formula & case & functional & remark & solution energy (from the free gas, negative if bound) [eV] \\
\hline
densified non-crystalline SiO2 & one Cl2 molecule, lowest-energy interstitial site of one cell, centre 2.48 Å from the nearest pristine host atom, shortest contact with the host Cl···O 2.78 Å & rev-vdW-DF2 on r2SCAN+rVV10 geometries & not checked against measurements; the glass is a bond-switching model; for the intact gas, which may also react with the glass & 0.47 \\